{"compound": "MgPt2Zn2Ga2", "space_group": "#166", "system": "(11-20) surface plane, 4.3 Å thick layer", "method": "HSE06 hybrid DFT", "calculated bandgap energy [eV]": 0.0}
{"compound": "La2SnO5", "space_group": "#55", "method": "r²SCAN+rVV10", "calculated bandgap energy [eV]": 2.8}
{"compound": "CoAuSn4", "space_group": "#123", "system": "(101) surface plane, 3.7 Å thick layer", "method": "HSE06 hybrid DFT", "calculated bandgap energy [eV]": 0.0}
{"compound": "BiGaSe3", "space_group": "#11", "system": "(001) surface plane, 20.0 Å thick layer", "method": "HSE06 hybrid DFT", "calculated bandgap energy [eV]": 1.1}
{"compound": "CuHg2GaTe3S", "space_group": "#8", "method": "r²SCANh", "calculated bandgap energy [eV]": 0.5}
{"compound": "Ca4O3F2", "space_group": "#12", "system": "(110) surface plane, 12.6 Å thick layer", "method": "HSE06 hybrid DFT", "calculated bandgap energy [eV]": 3.4}
{"compound": "La2CrAl3", "space_group": "#194", "method": "r²SCAN+rVV10", "calculated bandgap energy [eV]": 0.0}
{"compound": "PbCd2STe2", "space_group": "#156", "method": "HSE06 hybrid DFT", "calculated bandgap energy [eV]": 1.6}
{"compound": "florenskyite (TiFeP)", "method": "HSE06 hybrid DFT", "calculated bandgap energy [eV]": 0.0}
{"compound": "CsNdS2", "space_group": "#166", "method": "DFT-LDA", "calculated bandgap energy [eV]": 0.0}
{"compound": "K2PbSeTe", "space_group": "#11", "method": "HSE06 hybrid DFT", "calculated bandgap energy [eV]": 1.6}
{"compound": "A15 Fe", "system": "(001) surface plane, 9.4 Å thick layer", "experiment": "bulk Fe (phase not stated): band gap 0 eV (a metal, no gap)", "method": "HSE06 hybrid DFT", "calculated bandgap energy [eV]": 0.0}